First-principles data

When the (100) surface of BaCoSi (P4/nmm) (7.8 Å film) is calculated with GAM (remark: doubtful: it includes the strain energy of another functional's geometry), the surface energy is 0.78 J m⁻².

We ran HSE06 on the (010) surface plane of AgLaCaTe3 (No. 11) (4.3 Å thick) (remark: doubtful: it includes the strain energy of another functional's geometry) and found that its surface energy is 0.45 J m⁻².

When the (10-10) surface plane of Zn3Cu2Ni (No. 164) (7.1 Å thick) is calculated with r²SCAN+rVV10, the surface energy is 1.78 J m⁻².

We ran PBEsol on the (101) surface of AgCu4Zn5 (P4/mmm) (11.2 Å film) and found that its surface energy is 1.51 J m⁻².